Computed values

Compound & Symmetry & Case & Method & Remark & Result \\
\hline
tin(IV) oxide(0001) surface & P3$_1$21, no. 152 & 8.3 Å film & SevenNet-0+D3(BJ) (machine-learned potential) & - & γ$_{surf}$ 0.8 J/m^2 \\
ReMo$_4$S$_{10}$ & Cm, no. 8 & 2D slab, 2 layers & PBE+D3(BJ) & - & mean nearest-neighbour (NN) spacing 2.395 Å; z$_{max}$ − z$_{min}$ of the atomic positions 9.217 Å; avg. interlayer spacing 6.013 Å \\
Ru$_2$Mn$_4$SiGe & P-4m2, no. 115 & - & revTPSS & doubtful & calculated VBM–CBM gap 0.0 eV \\
Ga$_3$In$_2$Sb$_5$ & Cm, no. 8 & neutral antimony monovacancy (V$_{Sb}$) (site 1 of 5), 30-atom cell, from the pure elements & PET-OMat-S (machine-learned potential) & - & E$_f$ 2.5 eV \\